[PBEsol] Co3Ti5 (P63/mcm), neutral Ti_{i} defect, supercell of 32 atoms: mean density of states in a window of roughly ±0.4 eV centred on E_F = 0.989 states/eV per atom
[r²SCAN] Cu2SiTe4 (P-42m): a-axis length = 5.952 angstrom, cell length c = 5.471 angstrom
[HSE06] B2CdGeO6 (R-3), Bi_{Cd} defect, 1/4 substitution (remark: doubtful: it includes the strain energy of another functional's geometry): energy of substitution = 3.45 eV
[MACE-MPA-0 (machine-learned potential)] NiAs-type nickel(II) telluride: elastic stiffness constant C44 = 34.80 GPa, Poisson's ratio ν_H in the Hill approximation = 0.331, v_L (polycrystal) = 4.120 km s⁻¹, S-wave velocity of the polycrystalline material = 2.069 km s⁻¹, Debye temperature (elastic) = 260.1 K